Simulation summary

AlTl2F5 (Cmcm); PBE; formation energy: -2.7 eV per atom
ReRb2Br6 (P-3m1); r²SCAN+rVV10; formation energy: -1.2 eV per atom